{"formula": "the reaction AlH3(N(CH3)3)* → AlH3* + N(CH3)3* on Al-terminated θ-CuAl2(001) precovered with 1.1 dmap per nm²", "case": "1.83 nm² cell, dmap: 1-dimethylamino-2-propoxide", "xc": "optB88-vdW//rev-vdW-DF2", "remark": "the same calculation in rev-vdW-DF2 missed its lab check on clean surfaces' barriers; the surface itself rearranges; no saddle was found on the path; the clean surface's cell may differ in width", "energy of the proposed path's top less that on the clean surface, both relative to the gas [eV]": -0.14}
{"formula": "single Mo adatom on Cu(100) covered by one pseudomorphic Zn layer", "xc": "transition-state theory on r2SCAN+rVV10", "remark": "not checked against measurements; the adatom is metastable, as it's lower once it enters or rearranges the surface; the adatom is partly embedded, or the surface buckles under it; probably depends on the cell's size; the added element's arrangement is assumed; the prefactor is assumed, and may be tenfold off", "rate per path of exchange with a surface atom (25 °C) [s⁻¹]": 250, "rate per path of exchange with a surface atom (100 °C) [s⁻¹]": 25000, "rate per path of exchange with a surface atom (250 °C) [s⁻¹]": 4.7e+06, "rate per path of exchange with a surface atom (400 °C) [s⁻¹]": 8.6e+07}
{"formula": "2×1-reconstructed Si(001), otherwise H-terminated", "case": "reaction SiH2Cl2(g) → SiH2Cl* + Cl* (dissociative adsorption; SiH2Cl goes to the P atom and Cl to the Si atom) at the two atoms of one dimer (bare Si and bare P), 2.36 nm² surface cell", "xc": "transition-state theory on r2SCAN+rVV10", "remark": "this method missed its lab check on barriers; a barrierless path may exist", "log10 of the rate constant of crossing the barrier in s⁻¹ (from the adsorbed state, 800 °C)": 7.3}
{"formula": "substitutional Cu at the Al site of the Σ5 (310)[001] symmetric tilt grain boundary in CsCl-type NiAl", "case": "Γ = 1/0.78 atoms/nm²", "xc": "r²SCAN", "remark": "not checked against measurements; the host has moments that may be an artifact", "Rice-Wang change in the work of separation per solute atom (negative if embrittling) (solute at its most stable site on either fracture surface) [eV]": 0.23, "change in the work of separation per area (solute at its most stable site on either fracture surface) [J/m²]": 0.05, "free-surface segregation energy from a substitutional site in bulk NiAl (negative if bound) (solute at its most stable site on either fracture surface) [eV]": -0.29}
{"formula": "anti-aligned PtS2-on-H-MoTe2 bilayer in the AbA AcB registry", "case": "stacking sequence read from the bottom up, capital letters denote anions, lattice-matched by strain", "xc": "HSE06-D3(BJ) on r2SCAN+rVV10 geometries", "remark": "not checked against measurements; sensitive to the layer spacing, which this method didn't relax", "energy relative to AbA BaC stacking [meV per unit cell]": 161.86}
{"formula": "clean, distorted cubic TaN(100) surface", "case": "C atom (in C3H9Si; bonded to 3 H and Si; C-Si 1.92 Å) of reacted SiMe3(NHSiMe3) (split into C3H10NSi (on Ta) and C3H9Si (on Ta)), coverage 0.65 × 10¹⁴ cm⁻²", "xc": "RPBE ΔSCF on r2SCAN+rVV10 geometries", "remark": "not checked against measurements; the thin slab distorts; the surface is metastable, as it has a lower form; the slab is probably too thin, so it may be 0.4 eV off; other products may be lower", "core-level C 1s binding-energy shift (relative to C bonded to 3 H and Si in gaseous SiMe3(NHSiMe3), after adding the adsorbate-free surface's work function) [eV]": -1.95}
{"formula": "pristine Co(0001)", "case": "ordered monolayer of the thiol C12H23F3S (R-SH → RS* + ½ H2, R = 12,12,12-trifluorododecyl), 4.76 molecules/nm², 1 per cell", "xc": "optB88-vdW on rev-vdW-DF2 geometries", "remark": "not checked against measurements; uncertain by about 0.2 μB", "change in the ferromagnetic slab's spin moment on coating [μB per molecule]": -0.7}
{"formula": "a-In-Ga-Zn-O (In:Ga:Zn = 4:1:1) containing an F_i defect", "case": "site of a twofold-coordinated fluoride anion at charge -1, F–In distances of 2.19 and 2.25 Å, Fermi energy at the conduction band edge, with respect to ½F2", "xc": "DD-PBE0", "remark": "a learned potential made the glass; not checked against measurements; one site in one model; includes a lasting rearrangement of the glass", "formation energy (charge -1) [eV]": -3.13}
{"formula": "zinc blende boron phosphide", "case": "Y substituting for B", "xc": "DD-RSH-CAM", "lowest stable charge [e]": 0.00}
{"formula": "sapphire (aluminum oxide)", "case": "migration of the Zn_Al–V_Al pair, path: the lowest for long-range travel along one line, charge -4", "xc": "HSE", "remark": "the pair may not be bound; a rival form or path lies close; not checked against measurements", "lowest principal value of the saddle's elastic dipole less the ground state's orientation average (positive if it expands the crystal) [eV]": -0.1, "middle principal value of the saddle's elastic dipole less the ground state's orientation average (positive if it expands the crystal) [eV]": 4.6, "highest principal value of the saddle's elastic dipole less the ground state's orientation average (positive if it expands the crystal) [eV]": 17.0}
{"formula": "reaction Mo(PhMe)* → Mo(cyclo[C(CH2)CHCHCHCHCH])* + H* on Mo(110)", "xc": "harmonic transition-state theory on optB88-vdW//rev-vdW-DF2", "remark": "the same calculation in rev-vdW-DF2 missed its lab check on barriers", "log10 of the forward rate constant in s⁻¹ (200 °C)": 8.7, "log10 of the forward rate constant in s⁻¹ (300 °C)": 9.4, "log10 of the forward rate constant in s⁻¹ (400 °C)": 9.9, "log10 of the backward rate constant in s⁻¹ (300 °C, per site at unit coverages)": 3.2}
{"formula": "SiH3N(CH3)2* on Ni/Si-terminated NiSi(111)", "xc": "r2SCAN+rVV10//rev-vdW-DF2", "remark": "the same calculation in rev-vdW-DF2 missed its lab check on binding energies; some starts fell apart, so it may be short-lived", "harmonic free energy of adsorption at 10 Pa (200 °C) [eV]": 0.03, "harmonic free energy of adsorption at 10 Pa (300 °C) [eV]": 0.31, "harmonic free energy of adsorption at 10 Pa (400 °C) [eV]": 0.58}